First-principles data

[HSE06] Y2HfO5 (space group Cmcm): net magnetization = 0.00 μ_B/atom
[r2SCAN] As4Se4 (space group P21/c): net magnetization = 0.00 μ_B/atom
[r2SCAN] ThCu6 (space group Pnma): net magnetization = 0.00 μ_B/atom
[r2SCAN+U] Gd7YV8F48 (space group Fm-3m) (remark: the magnetic order is undecided): net magnetization = 0.52 μ_B/atom
[B3LYP] Cu8Zn16Al8TeS31 (space group Cm): net magnetization = 0.00 μ_B/atom
[r2SCAN+rVV10] Zr2Se2S (space group C2/m): net magnetization = 0.00 μ_B/atom
[r2SCAN] Sc2Zr3N4 (space group P-3m1): net magnetization = 0.00 μ_B/atom
[r2SCAN] Ba2Ti5O9 (space group P4/mmm) (remark: the magnetic order is undecided): net magnetization = 0.02 μ_B/atom
[r2SCAN] Mn2Ni5Ge (space group Pbam): net magnetization = 1.28 μ_B/atom
[r2SCAN] cadmium orthovanadate (Cd3V2O8) (space group Cmce): net magnetization = 0.00 μ_B/atom
[r2SCAN+rVV10] Y3Zn2Al (space group P-3m1): net magnetization = 0.00 μ_B/atom
[r2SCAN] Ca2Ti3O8 (space group C2/m): net magnetization = 0.00 μ_B/atom
[PBE0] Na4AlHfSi2O8(PO4) (space group Cc): net magnetization = 0.00 μ_B/atom
[r2SCAN+rVV10] C6H4N2S4 (space group P21/c): net magnetization = 0.00 μ_B/atom
[optB86b-vdW] YSBr (space group Pmmn): net magnetization = 0.00 μ_B/atom
[r2SCAN] Fe13Pt3 (space group Pm-3m): net magnetization = 2.44 μ_B/atom
[B3LYP] KBa7W8O32 (space group P1): net magnetization = 0.02 μ_B/atom
[r2SCANh] Cd8Sn4Ge4AsP15 (space group P1): net magnetization = 0.00 μ_B/atom
[r2SCAN+rVV10] Ti2Zn3Al3 (space group Pmmm): net magnetization = 0.00 μ_B/atom
[r2SCAN+rVV10] Ca2Cl3F (space group C2/m): net magnetization = 0.00 μ_B/atom
[r2SCAN+U+rVV10] Cs3Mn2Cl8 (space group R-3m) (remark: the magnetic order is undecided): net magnetization = 0.69 μ_B/atom
[HSE06] ilmenite cadmium metastannate (space group R-3): net magnetization = 0.00 μ_B/atom
[r2SCAN] Cu2In2Te3S (space group C2): net magnetization = 0.00 μ_B/atom
[r2SCAN+rVV10] Pd2BiPo (space group P-6m2): net magnetization = 0.00 μ_B/atom